Calculated properties

Q: What does r2SCAN+rVV10 give for a free-standing (100) film of 2 cation layers cut from non-polar orthorhombic (Pbcn) Hf0.5Zr0.5O2 (indexed on a 4.9 × 5.7 × 5.2 Å cell, Hf and Zr in alternate planes, bare) (remark: not checked against measurements; the film left that phase as it relaxed, and what it became depends on the search)?
A: The mean bond distance from surface O to its 2 nearest-neighbor cations is 2.04 Å, the average Bader charge of 2-fold coordinated surface O is -1.31 e, the mean bond distance from surface O to its 3 nearest-neighbor cations is 2.05 Å and the average Bader charge of 3-fold coordinated surface O is -1.30 e.